r2SCAN+rVV10 run on LiB22N22 (P-1, no. 2) finished: shear modulus G = 96 GPa, Young's modulus E = 235 GPa
r2SCAN run on Ta7MoN8 (P-6m2) finished: shear modulus G = 253 GPa, Young's modulus E = 615 GPa